Q: What does r²SCAN ΔSCF on r²SCAN+rVV10 geometries give for a surface Ti atom (bonded to 5 O, and to Cl of the adsorbate; 1.6 Å below the adsorbate-free surface's top heavy atom; one of 3 alike) beside intact adsorbed ZrCl4 on anatase TiO₂(001) hydroxylated to 4.7 terminal OH groups/nm² (coverage 0.78 × 10¹⁴ cm⁻²) (remark: its lab check passed, but had no case like this; the real surface's full reconstruction is left out; its calibration, in a metal, may not carry over; less sure, as electrons probably drifted into a level that the hole pulls down; less sure for a transition metal in a compound)?
A: The E_B(Ti 2p3/2) (adsorbate-free surface E_vac = 0, calibrated to one experimental line) is 463.35 eV.